Cl$_{5}$Cs$_{2}$ISn$_{2}$ (space group Amm2), +1% biaxial strain in the (001) plane / MACE-MPA-0 (machine-learned potential) / volume per atom 39 Å³/atom
C$_{2}$LiS$_{2}$ (space group C2/m) / r2SCAN+D3(BJ) / volume per atom 18 Å³/atom